When a shorted capacitor of polar (Pca21) ZrO2 (001) between W(110) electrodes (8 cation planes thick, bcc W strained to fit the film, abrupt single-domain model, polarization counted from cubic fluorite, with 1 O removed for each outermost cation at its top interface, polarized toward the top interface) is calculated with r²SCAN+rVV10 (remark: not checked against measurements), the normal component of the zero-field polarization for the geometry of the film's central layers, measured from centrosymmetric cubic fluorite is 40.7 μC/cm², the electric displacement field (D) at the film midplane is 38.3 μC/cm², the out-of-plane strain ε<sub>zz</sub> in the middle of the film (vs. bulk at the same in-plane lattice constants) is 0.4 % and the average out-of-plane polar displacement of cations relative to anions in the bulk is 0.29 angstrom.
We ran r²SCAN+rVV10 on a polar Pca2_1 Hf<sub>0.5</sub>Zr<sub>0.5</sub>O<sub>2</sub>(001) slab between the (110) faces of two molybdenum electrodes shorted together (8 cation planes thick, ordered alloy, bcc Mo strained to fit the film, abrupt single-domain model, polarization counted from cubic fluorite, with Mo in place of all the outermost cations and 1 O added for each outermost cation at its top interface, polarized away from the top interface) (remark: not checked against measurements; the film became distorted at an interface) and found that its normal component of the zero-field polarization for the geometry of the film's central layers, measured from centrosymmetric cubic fluorite is 41.5 μC/cm², its out-of-plane strain ε<sub>zz</sub> in the middle of the film (vs. bulk at the same in-plane lattice constants) is 0.3 % and its average out-of-plane polar displacement of cations relative to anions in the bulk is 0.29 angstrom.
We ran r²SCAN+rVV10 on a polar Pca2_1 HfO<sub>2</sub>(111) slab between the (0001) faces of two ruthenium electrodes shorted together (6 cation planes thick, hcp Ru strained to fit the film, abrupt single-domain model, polarization counted from cubic fluorite, with 1/2 O removed and 1/2 N added for each outermost cation at its top interface, polarized away from the top interface) (remark: not checked against measurements) and found that its normal component of the zero-field polarization for the geometry of the film's central layers, measured from centrosymmetric cubic fluorite is 34.7 μC/cm², its electric displacement field (D) at the film midplane is 35.7 μC/cm², its out-of-plane strain ε<sub>zz</sub> in the middle of the film (vs. bulk at the same in-plane lattice constants) is 0.0 % and its average out-of-plane polar displacement of cations relative to anions in the bulk is 0.17 angstrom.
We ran r²SCAN+rVV10 on a shorted capacitor of polar (Pca21) Hf0.5Zr0.5O2 (001) between RuAl(110) electrodes (8 cation planes thick, ordered alloy, CsCl-type RuAl strained to fit the film, abrupt single-domain model, polarization counted from cubic fluorite, with 1/2 F added for each outermost cation at its top interface, polarized away from the top interface) (remark: not checked against measurements) and found that its normal component of the zero-field polarization for the geometry of the film's central layers, measured from centrosymmetric cubic fluorite is 56.4 μC/cm², its electric displacement field (D) at the film midplane is 56.9 μC/cm², its out-of-plane strain ε<sub>zz</sub> in the middle of the film (vs. bulk at the same in-plane lattice constants) is -0.2 % and its average out-of-plane polar displacement of cations relative to anions in the bulk is 0.29 angstrom.
We ran r²SCAN+rVV10 on a shorted Hf<sub>0.5</sub>Zr<sub>0.5</sub>O<sub>2</sub>-based FeCAP (Pca21 phase, (001) orientation) with CoSi<sub>2</sub>(001) electrodes terminated by silicon (8 cation planes thick, ordered alloy, fluorite-type CoSi2 strained to fit the film, abrupt single-domain model, polarization counted from cubic fluorite, with 1/2 N added for each outermost cation at its top interface, polarized away from the top interface) (remark: not checked against measurements; the electrode is strained by up to 5.1%) and found that its normal component of the zero-field polarization for the geometry of the film's central layers, measured from centrosymmetric cubic fluorite is 58.2 μC/cm², its electric displacement field (D) at the film midplane is 59.1 μC/cm² and its out-of-plane strain ε<sub>zz</sub> in the middle of the film (vs. bulk at the same in-plane lattice constants) is -0.1 %.